DFT results

| compound | case | method | remark | result |
|---|---|---|---|---|
| the reaction Ni(acac)2* → Ni(CH3C(O)CHC(CH2)O)(acac)* + H* on Ni/Si-terminated NiSi(010) (axes b < a < c) | acac: acetylacetonate | RPBE//rev-vdW-DF2 | this method puts whole depositions too far uphill; may include a sideways shift of the top layer, which this method favours | ΔrE for separately adsorbed species -0.53 eV |
| the reaction CoCl2* → CoCl* + Cl* on Al/Co-terminated CoAl(110) precovered with 6.6 Cl per nm² | 0.91 nm² cell | optB88-vdW//rev-vdW-DF2 | this method puts whole depositions too far uphill | ΔrE for separately adsorbed species 0.21 eV |
| surface reaction RuCl2(ads) + H(ads) → RuCl(ads) + HCl(ads) on Al/Ru-terminated RuAl(110) | - | optB88-vdW//rev-vdW-DF2 | this method puts whole depositions too far uphill | ΔrE for separately adsorbed species 1.36 eV |
| B- and P-doped silica glass with B:P:Si = 3:2:14 (simulated as Si28B6P4O75) | reaction Si-O + HCl → Si-Cl + H-O of one molecule with one Si-O bond, at a typical Si–O–Si linkage of 150°, breaking bond 1.61 Å, target Si bonded to 4 O, leaving O to 2 Si | PBE0-D3(BJ) on r2SCAN+rVV10 geometries | the same calculation in r2SCAN+rVV10 missed its lab check on reaction energies; the glass is a bond-switching model | overall reaction energy from the free gas molecule and guest-free glass to the product (negative if downhill) 0.93 eV |
| CHCCHCHC(ads) → CCHCHC(ads) + CH(ads) on Ni2Al3(10-11) with Al termination | - | rev-vdW-DF2 | not checked against measurements | ΔrE for separately adsorbed species -0.62 eV |
| Si(001)-2×1 slab with Ge as its top layer and no other adsorbates | reaction SnH2* → SnH* + H* (decomposition of an adsorbed fragment; the group's H moves to a surface Ge atom that is bonded to its site) bridging neighbouring atoms of two dimers in one row (Ge and Ge), lateral cell size 2.36 nm² | r2SCAN+rVV10 | not checked against measurements; the reference surface relaxed to a lower form | energy of reaction -0.34 eV; reaction energy (to the product, at the best site found) -0.75 eV |
| loss of one Cl atom from adsorbed AlH2Cl to the surface, forming AlH2* and Cl*, on Al-terminated NiAl(100) | - | RPBE//rev-vdW-DF2 | this method puts whole depositions too far uphill | ΔrE for separately adsorbed species -0.10 eV |
| GeSe (amorphous) | reaction Ge-Se + HCl → Ge-Cl + H-Se of one molecule with one Ge-Se bond, at one 2.48 Å bond picked for a low product, with the attacked Ge bonded to 2 Se and 2 Ge, and the leaving Se to 2 Ge at an angle of 86° to the bond | r2SCAN on r2SCAN+rVV10 geometries | the same calculation in r2SCAN+rVV10 missed its lab check on reaction energies; a learned potential made the glass; other bonds change too; the molecule splits at another bond first | overall reaction energy from the free gas molecule and guest-free glass to the product (negative if downhill) 0.14 eV |